Crystal, System, Method, Remark, Fermi-contact hyperfine coupling a for silicon-29 [MHz], Anisotropic part b of the silicon-29 hyperfine interaction (where A∥ = a + 2b) [MHz]
silicon, "interstitial Ir, charge 0, spin 1/2, about Cs symmetry, nucleus: Si with 4 Si at 2.35 to 2.37 Å, 3.8 Å from the atom with the most spin, mean of 2 alike", r2SCAN on HSE06 geometries, the isotropic part lacks core polarization, -17.1, -2.14